LAK on r2SCAN geometries predicts that an O atom (bonded to 3 In and 1 Zn; 4.00 Å from the defect) at two interstitial H from a split H2 (charge 0; as one H on metal and a hydroxyl; the metals nearest to either H are Zn at 1.7 Å, In at 2.1 Å, In at 2.6 Å, In at 2.8 Å and In at 2.9 Å) in amorphous In-Zn mixed oxide with a molar In-to-Zn ratio of 2:1 (remark: such values missed their lab check; a learned potential made the glass) has a quadrupole coupling C_Q of ¹⁷O of 2.64 MHz.
r2SCAN with semicore states predicts that an O atom (bonded to 1 In and 3 Zn at 1.91 to 2.17 Å) in amorphous InGaZnO4 (cooled at 3 K/ps) (defect-free, quenched sample 6) (remark: such values missed their lab check; a learned potential made the glass) has a quadrupole coupling C_Q of ¹⁷O of 1.63 MHz.
r2SCAN predicts that an O atom (bonded to 2 In, 1 Ga and 1 Zn; 2.91 Å from the defect) at an O vacancy holding one H (charge -1; as H on metal; the missing O was bonded to 2 In and 1 Ga; nearest metals In at 1.6 Å, In at 2.1 Å, Ga at 2.4 Å, Zn at 3.6 Å and In at 3.9 Å) in amorphous In-Ga-Zn-O (In:Ga:Zn = 10:1:1) (remark: such values missed their lab check; a learned potential made the glass; it may ionize in a larger cell; metals trap two of the electrons, and in HSE06 such forms are almost never as stable as charge +1) has a quadrupole coupling C_Q of ¹⁷O of 1.86 MHz and a field-gradient asymmetry η of 0.47.
r2SCAN predicts that an O atom (bonded to 4 Zn; 3.16 Å from the defect) at an O vacancy holding one H (charge +1; as H on metal; the missing O was bonded to 2 Ga and 1 Zn; nearest metals Ga at 1.7 Å, Zn at 2.0 Å, Ga at 2.9 Å, Zn at 3.1 Å and Ga at 3.4 Å) in amorphous Ga-Zn mixed oxide with a molar Ga-to-Zn ratio of 1:5 (remark: such values missed their lab check; a learned potential made the glass) has a quadrupole coupling C_Q of ¹⁷O of 2.34 MHz and a field-gradient asymmetry η of 0.25.
r2SCAN with semicore states gives an O atom (bonded to 3 In at 2.07 to 2.19 Å) in amorphous In-Ga oxide (In:Ga = 1:1) (defect-free, quenched sample 5) (remark: such values missed their lab check; a learned potential made the glass) a quadrupole coupling C_Q of ¹⁷O of 5.70 MHz.
r2SCAN gives an O atom (bonded to 2 Ga and 2 Zn; 3.86 Å from the defect) at interstitial H (charge +1; as a hydroxyl; nearest metals Ga at 2.3 Å, Ga at 2.3 Å, Zn at 2.4 Å, Ga at 2.7 Å and Zn at 3.0 Å) in amorphous Ga-Zn mixed oxide with a molar Ga-to-Zn ratio of 1:1 (remark: such values missed their lab check; a learned potential made the glass; includes a lasting rearrangement of the glass) a quadrupole coupling C_Q of ¹⁷O of 3.72 MHz and a field-gradient asymmetry η of 0.07.
LAK on r2SCAN geometries predicts that an O atom (neighbours Ga at 1.88 Å (which has 4 O), Ga at 1.91 Å (4 O), Zn at 1.93 Å (3 O); 2.98 Å from the defect) at an O vacancy (charge +2; the missing O was bonded to 2 Ga and 1 Zn; nearest metals Zn at 2.6 Å, Zn at 3.0 Å, Ga at 3.1 Å, Ga at 3.2 Å and Ga at 3.6 Å) in amorphous Ga-Zn mixed oxide with a molar Ga-to-Zn ratio of 2:1 (remark: such values missed their lab check; a learned potential made the glass) has a quadrupole coupling C_Q of ¹⁷O of 6.14 MHz and a field-gradient asymmetry η of 0.30.
r2SCAN gives an O atom (bonded to 1 In, 2 Ga and 1 Zn; 2.12 Å from the defect) at interstitial H (charge +1; as a hydroxyl; nearest metals In at 2.5 Å, In at 2.5 Å, Ga at 2.5 Å, Ga at 2.5 Å and In at 2.9 Å) in amorphous In-Ga-Zn-O (In:Ga:Zn = 2:1:1) (remark: such values missed their lab check; a learned potential made the glass) a quadrupole coupling C_Q of ¹⁷O of 2.60 MHz and a field-gradient asymmetry η of 0.54.
HSE06 on r2SCAN geometries gives an O atom (bonded to 1 In and 3 Zn; to 2 In and 2 Zn without the defect; 2.67 Å from the defect) at an O vacancy holding two H (charge 0; as two H on metals; the missing O was bonded to 2 In and 1 Zn; nearest metals Zn at 1.8 Å, In at 1.9 Å, In at 2.4 Å, In at 3.1 Å and Zn at 3.6 Å) in amorphous In-Zn oxide (In:Zn = 1:2) (remark: such values missed their lab check; a learned potential made the glass) a quadrupole coupling C_Q of ¹⁷O of -2.83 MHz.
HSE06 on r2SCAN geometries gives an O atom (bonded to 2 In and 2 Zn; 2.84 Å from the defect) at interstitial H (charge +1; as a hydroxyl; nearest metals Zn at 2.4 Å, In at 2.5 Å, In at 2.6 Å, In at 2.7 Å and In at 3.0 Å) in amorphous In-Ga-Zn oxide (In:Ga:Zn = 5:1:6) (remark: such values missed their lab check; a learned potential made the glass; the structure isn't a minimum in HSE06) a quadrupole coupling C_Q of ¹⁷O of 1.68 MHz.
HSE06 on r2SCAN geometries gives an O atom (bonded to 3 In and 1 Zn; 2.87 Å from the defect) at an O vacancy holding one H (charge +1; as H on metal; the missing O was bonded to 4 In; nearest metals In at 2.1 Å, In at 2.2 Å, In at 2.3 Å, In at 2.8 Å and In at 3.8 Å) in amorphous In-Ga-Zn oxide (In:Ga:Zn = 4:1:1) (remark: such values missed their lab check; a learned potential made the glass) a quadrupole coupling C_Q of ¹⁷O of 2.99 MHz.
r2SCAN predicts that an O atom (bonded to 4 In; 3.60 Å from the defect) at interstitial H (charge -1; as H on metal; nearest metals In at 1.9 Å, In at 2.0 Å, Zn at 2.3 Å, Zn at 2.8 Å and In at 3.2 Å) in amorphous In-Ga-Zn-O (In:Ga:Zn = 3:1:2) (remark: such values missed their lab check; a learned potential made the glass; usually not the lowest form at this charge) has a quadrupole coupling C_Q of ¹⁷O of -2.19 MHz and a field-gradient asymmetry η of 0.57.